Simulation summary

We ran HSEsol on FeCo<sub>3</sub>B<sub>2</sub> (space group Fmm2) (remark: doubtful: the cell and its end members may not have kept one structure) and found that its energy of mixing from Fe2B and Co2B in the I4/mcm structure is -58.76 meV/atom.